Computed values

Sr4Au2N [I4/mmm], neutral Sr vacancy (10-fold site), 35-atom cell | r²SCAN | density of states N(E) averaged over approximately EF ± 0.4 eV: 0.476 states/eV per atom
ZrFe3B2 [P6/mmm] | PBEsol | atomic volume: 10 Å^3/atom
titanium trialuminide (TiAl3) [I4/mmm], Mg at the Ti position (Mg_{Ti}) (site 1 of 2), 25% Mg | PBEsol | density of states N(E) averaged over approximately EF ± 0.4 eV: 0.439 states/eV per atom
La3Ga [P63/mmc], Si at the Ga position (Si_{Ga}), 1 in 6 | MS1 (remark: doubtful: it includes the strain energy of another functional's geometry) | ΔE_sub: 0.1 eV
CaMgGa2 [Fm-3m], In at the Mg position (In_{Mg}), 1 in 8 | LAK (remark: doubtful: it includes the strain energy of another functional's geometry) | ΔE_sub: 0.4 eV
C40 VSi2 [P6422], (11-20) surface, 9.8 Å film | LDA | workfunction: 4.6 eV; vs experiment: VSi2 (P6222): work function = 3.2 eV (298 K)
Ti4Sn2CP [P-3m1], N at the C position (N_{C}), 1 in 4 | TM | density of states N(E) averaged over approximately EF ± 0.4 eV: 0.616 states/eV per atom
SrCoNiP2(100) [I-4m2], 5.7 Å film | HSE06 (remark: doubtful: it includes the strain energy of another functional's geometry) | specific surface energy: 1.2 J m⁻²
La2Ni4GeSi3 [P-4m2], neutral Si vacancy (V_{Si}) (5-fold site), 30-atom cell | HSE06 | density of states N(E) averaged over approximately EF ± 0.4 eV: 0.411 states/eV per atom
SrAu2SnSe4(010) [I222], 11.8 Å film | PET-OMat-S (machine-learned potential) | specific surface energy: 0.3 J m⁻²
ordered La2S0.5Se2.5 [Immm], neutral La vacancy (V_{La}) (next to 6 Se), 30-atom cell | r²SCAN | mean radial displacement of the defect's first coordination shell (positive outward): -0.156 Å | largest atomic shift in the host crystal: 0.663 Å
V5Te4 [I4/m] | PBEsol | calculated band-gap energy: 0.0 eV
CrTe2I [C2/m], atomically thin sheet, 1 layer | r2SCAN+D3(BJ) | ionization energy: 5.5 eV
Hf3Zr2C2N3(110) [I4mm], 4.6 Å film | SevenNet-0 (machine-learned potential) | specific surface energy: 1.3 J m⁻²
Mg2Rh2Zn(100) [P4/mbm], 12.9 Å film | BEEF-vdW | workfunction: 4.0 eV
chalcopyrite AgInS2 [I-42d], Lu substituting for Ag, 25% Lu | HSE06 (remark: doubtful) | net spin magnetic moment per cell: 0.490 Bohr magnetons | largest atomic spin magnetic moment: 0.123 Bohr magnetons
Pd3Se(100) [Cmcm], 3.8 Å film | r2SCAN+SOC | density of states N(E) averaged over approximately EF ± 0.2 eV: 0.790 states/eV per atom
Ba2La4As3N2 [I4/mmm], neutral La vacancy (V_{La}), 33-atom cell, from the pure elements | PET-OMAD-S (machine-learned potential) | E_form: 1.7 eV
CaBi2F8 [I4/mmm], (101) surface, 10.0 Å film | GW (G0W0@r2SCAN) | calculated band-gap energy: 7.6 eV
Li2SrAsH [Cmcm], (100) surface, 6.3 Å film | LDA | conduction band minimum below the vacuum level: 2.8 eV
NiNb2S4Se2 [C2/m], atomically thin sheet, 1 layer | r2SCAN+D3(BJ) | cleaving energy: 0.4 J m⁻²
NaHf3O6 [Cm] | r²SCAN | mean Hf–neighbor distance (6 nearest neighbors): 2.115 Å
Rh15IrPt20 [Cm] | r²SCAN | density of states N(E) averaged over approximately EF ± 0.4 eV: 1.507 states/eV per atom
La3Ni4Si2 [C2/m], (010) surface, 8.0 Å film | PBEsol | workfunction: 3.6 eV